Simulation summary

crystal	space group	theory	result
ZnAu$_4$Ca	Cmcm	DFT (r2SCAN)	C$_{abs}$/V of a small sphere in water (400–700 nm) 26 μm²/μm³; C$_{abs}$/V of a small sphere in water (700–1350 nm) 2.8 μm²/μm³
AgRh$_2$Sr$_5$	I4/mcm	DFT (r2SCAN)	EFG V$_{zz}$ (Rh) -2.26 ×10²¹ V/m²; η$_Q$(Rh) 0.37; EFG V$_{zz}$ (Ag) -1.64 ×10²¹ V/m²; η$_Q$(Ag) 0.00
Zn$_{15}$Pd$_2$Y$_2$	R$\bar{3}$m	DFT (r2SCAN)	theoretical bandgap energy 0.00 eV
Pt$_3$NiY$_4$	Pm	DFT (r2SCAN)	atomic volume 21.6 Å³ per atom